{"compound": "BaF5Pd", "space_group": "P-1", "method": "r2SCAN", "mean Bader atomic volume of barium [Å3]": 23.2, "mean Bader atomic volume of palladium [Å3]": 13.5, "mean Bader atomic volume of fluorine [Å3]": 13.4}